Simulation summary

We ran MACE-MPA-0 (machine-learned potential) on the (001) facet of beta-gallium sesquioxide (16.8 Å thick film) and found that its E_surf is 0.93 J m⁻².
We ran MEAM (force field) on the (010) facet of Fe3Co2Ni (Cmmm) (11.7 Å thick film) and found that its E_surf is 2.27 J m⁻².